## tetragonal Cs₂AgScCl₆ (space group P4/mmm, tetragonal)
PBEsol results
energy of formation: -1.79 eV per atom

## orthorhombic LiYAgP₂ (space group Pmmm, orthorhombic)
PBEsol results
energy of formation: -0.75 eV per atom

## orthorhombic Ga₂AlSb₃ (space group Imm2, orthorhombic), pressure: 4.5 GPa
PET-MAD-S 1.6+D3(BJ) (machine-learned potential) results
lowest optical phonon at the zone centre (negative if imaginary): 51.00 cm⁻¹

## tetragonal Cs₂PbSnCl₆ (space group P4/mmm, tetragonal), under +3.6% shear between [110] and [001]
PBEsol results
hole mass (harmonic mean over directions): 0.116 m_e
energy relative to the unstrained cell: 0.702 meV/atom
shear stress: 0.180 GPa